First-principles data

1. the gas-phase reaction SnCl3(OtBu) → SnCl2(OtBu) + Cl: ωB97M-V//PBE0-D3(BJ) bond dissociation enthalpy at 298 K 355.3 kJ/mol, Gibbs energy of reaction at 298 K and 1 bar 313 kJ/mol, Gibbs energy of reaction at 500 K and 1 bar 284 kJ/mol, Gibbs energy of reaction at 700 K and 1 bar 255 kJ/mol
2. wurtzite Al0.75Sc0.25N with Y on 8.33% of the cation sites, (0001) film at -2% biaxial strain, one quasi-random Al32Sc12Y4N48 cell, lowest unconstrained path found for polarization reversal in 48 formula units: HSE06 on r²SCAN+rVV10 geometries (remark: not checked against measurements) switching barrier 64.9 meV per formula unit